DFT results

| Formula | Space group | Theory | Remark | Energy relative to the I4/mmm structure [meV/atom] |
|---|---|---|---|---|
| WNi3 | P63/mmc | DFT-HSE06 | doubtful: it includes the strain energy of another functional's geometry | 64.00 |
| L12 PdCu3 | Pm-3m | WC | doubtful: it includes the strain energy of another functional's geometry | -8.10 |